DFT results

| Crystal | Symmetry | Method | Result |
|---|---|---|---|
| GeSi10C | P3m1, #156 | SOGGA | elastic constant C44 54.03 GPa; Poisson's ratio νH in the Hill approximation 0.264; Vickers hardness predicted by an empirical model 8.296 GPa; longitudinal sound velocity vl (polycrystalline) 7.910 km s⁻¹; aggregate shear-wave velocity VS 4.477 km s⁻¹; θD from the mean sound velocity 560.9 K |
| Sc2ZrZn | P4/mmm, #123 | PET-MAD-S 1.6 (machine-learned potential) | elastic constant C44 51.73 GPa; Poisson's ratio νH in the Hill approximation 0.274; longitudinal sound velocity vl (polycrystalline) 4.839 km s⁻¹; aggregate shear-wave velocity VS 2.702 km s⁻¹; θD from the mean sound velocity 322.4 K |